{"compound": "SrCo₃O(PO₄)₃", "space_group": "P2₁/m", "method": "r2SCAN+U", "mean Bader charge (Sr) [e]": 1.70, "mean Bader charge (Co) [e]": 1.77, "mean Bader charge (P) [e]": 3.88, "mean Bader charge (O) [e]": -1.44}
{"compound": "NbFe₆Ge₆", "space_group": "P6/mmm", "method": "DFT-r2SCAN", "remark": "metallic, and in good metals electrons carry most of the heat", "electronic thermal conductivity by Wiedemann Franz at 300 K (PBEsol) [W/(m K)]": 3.5, "bulk over shear modulus": 1.62, "longitudinal sound speed [km/s]": 5.77, "transverse sound speed [km/s]": 3.36, "mean sound speed [km/s]": 3.73, "Debye temperature [K]": 465, "minimum lattice thermal conductivity [W/(m K)]": 1.2}
{"compound": "In4GeSb2Te", "space_group": "I-42m", "method": "r2SCAN+rVV10", "formation energy [eV/atom]": -0.20}
{"compound": "Ti4IrBi2", "space_group": "I4/mcm", "method": "DFT-r2SCAN", "states at the Fermi level per eV per atom of its element (Ti 3d)": 0.55, "states at the Fermi level per eV per atom of its element (Ir 5d)": 0.16, "states at the Fermi level per eV per atom of its element (Bi 6s)": 0.003, "states at the Fermi level per eV per atom of its element (Bi 6p)": 0.066}